DFT results

Crystal	Symmetry	System	Theory	Remark	Result
fluorinated monoclinic HfO$_2$($\bar{1}$11) surface (18.3 F/nm²)	-	C atom (bonded to 3 H and N; one of 6 alike) of intact adsorbed ZrCp(NMe2)3, 0.76 nm⁻² coverage	r2SCAN on r2SCAN+rVV10 geometries	the surface is metastable, as it has a lower form; partly dissociated, with a bond stretched by over 18%; a bond of the surface opens	Bader charge of C (ground state) 0.29 e; Bader charge of C (with the core hole, counting its charge) -0.80 e; adsorbate's gain of Bader electrons with the core hole (which overstates the charge transfer) 0.14; range of the initial-state C 1s shifts over the like atoms (highest less lowest) 0.78 eV
4H-SiC	P63mc	Ge on Si's site next to Ge on Si's site, 4H polytype, charge 0, on the Si site with 4 C at 1.89 to 1.90 Å	r2SCAN meta-GGA	-	Bader charge of C (one atom 1.2 Å from the defect's centre) -2.17 e; Bader charge of C (mean over 4 atoms 2.5 Å from the defect's centre) -2.47 e; Bader charge of Si (one atom 2.7 Å from the defect's centre) 2.78 e; Bader charge of C (mean over 2 atoms 3.3 Å from the defect's centre) -2.48 e; Bader charge of Si (mean over 5 atoms 4.1 Å from the defect's centre) 2.77 e; Bader charge of Si (mean over 2 atoms 4.6 Å from the defect's centre) 2.78 e
a-SiO$_2$ with OH coverage of 4.1 nm⁻²	-	C atom (bonded to 3 H and C; one of 4 alike) of intact adsorbed Hf(OEt)4, 0.34 nm⁻² coverage	r2SCAN on r2SCAN+rVV10 geometries	one small patch, and a learned potential made the glass; the surface is metastable, as it has a lower form; at best metastable, as a reacted form is lower	Bader charge of C (ground state) 0.06 e; Bader charge of C (with the core hole, counting its charge) -1.10 e; adsorbate's gain of Bader electrons with the core hole (which overstates the charge transfer) 0.05; range of the initial-state C 1s shifts over the like atoms (highest less lowest) 0.19 eV